At the DFT-r2SCAN level, ordered SrPd$_{2}$Sn$_{0.5}$Si$_{1.5}$ [No. 115] shows a bulk modulus of 99 GPa.
At the r2SCAN+U level, MgV$_{2}$O$_{4}$ [No. 1] shows a bulk modulus of 177 GPa.
At the DFT-r2SCAN level, GaAlAsP [R3m] shows a bulk modulus of 81 GPa.
At the DFT-r2SCAN level, ScIr$_{5}$Ga$_{4}$ [No. 123] shows a bulk modulus of 228 GPa.
According to r2SCAN+rVV10, Rb2PtTe2 [Immm] has a bulk modulus of 27 GPa.
At the DFT-r2SCAN level, Sr$_{2}$Cu$_{3}$ZnGe$_{4}$ [No. 115] shows a bulk modulus of 77 GPa.
At the DFT-r2SCAN level, MgNiN [No. 123] shows a bulk modulus of 140 GPa.
At the DFT-r2SCAN level, Mn4InC2As [P-6m2] shows a bulk modulus of 140 GPa.
According to DFT-r2SCAN, Ta3VRu2 [P4/mmm] has a bulk modulus of 249 GPa.
According to DFT-r2SCAN, Ti3NbZn [C2/m] has a bulk modulus of 110 GPa.
According to r2SCAN+U, LiMn4O8 [P212121] has a bulk modulus of 120 GPa.
At the DFT-r2SCAN level, SrCa$_{2}$YS$_{4}$ [No. 10] shows a bulk modulus of 67 GPa.
At the DFT-r2SCAN level, CaAgGa [C2/m] shows a bulk modulus of 56 GPa.
According to DFT-r2SCAN, Y$_{2}$RuRh$_{3}$Si$_{4}$ [No. 115] has a bulk modulus of 164 GPa.
According to DFT-r2SCAN, Ba$_{2}$CuGa$_{3}$Ge$_{4}$ [No. 115] has a bulk modulus of 60 GPa.
According to DFT-r2SCAN, ScRu$_{2}$B$_{3}$ [No. 63] has a bulk modulus of 258 GPa.
According to r2SCAN+rVV10, C$_{10}$H$_{8}$Cl$_{2}$CuN$_{2}$ [No. 2] has a bulk modulus of 16 GPa.
At the DFT-r2SCAN level, La$_{3}$Au$_{8}$Ga$_{3}$ [No. 12] shows a bulk modulus of 97 GPa.
At the r2SCAN+rVV10 level, BaSc$_{2}$Te$_{4}$ [No. 62] shows a bulk modulus of 48 GPa.
According to DFT-r2SCAN, ZnCrO$_{4}$ [No. 14] has a bulk modulus of 48 GPa.
At the r2SCAN+U level, BiFeSbO$_{6}$ [No. 147] shows a bulk modulus of 157 GPa.
At the DFT-r2SCAN level, Pd$_{6}$Sb$_{2}$P [No. 189] shows a bulk modulus of 138 GPa.
At the DFT-r2SCAN level, Pt$_{2}$AuZn [No. 123] shows a bulk modulus of 201 GPa.
At the r2SCAN+rVV10 level, Ag$_{2}$Sn$_{3}$Se$_{4}$ [No. 12] shows a bulk modulus of 42 GPa.
At the DFT-r2SCAN level, Sr$_{2}$Pd$_{4}$Zn$_{5}$ [No. 69] shows a bulk modulus of 77 GPa.
At the DFT-r2SCAN level, NbPd$_{7}$Sb$_{2}$ [No. 139] shows a bulk modulus of 151 GPa.
According to DFT-r2SCAN, LaCu$_{2}$GaSi [No. 107] has a bulk modulus of 103 GPa.
According to DFT-r2SCAN, ordered Cr$_{2}$Ga$_{0.5}$Al$_{0.5}$C [No. 187] has a bulk modulus of 166 GPa.
According to DFT-r2SCAN, Zr4Co2Zn5 [P2/m] has a bulk modulus of 105 GPa.
At the DFT-r2SCAN level, ScTi$_{2}$AlC [No. 123] shows a bulk modulus of 140 GPa.
According to DFT-r2SCAN, Mg2NbPt9 [P4/mmm] has a bulk modulus of 224 GPa.
At the DFT-r2SCAN level, Ag$_{8}$Sb$_{5}$As$_{3}$S$_{16}$ [No. 1] shows a bulk modulus of 41 GPa.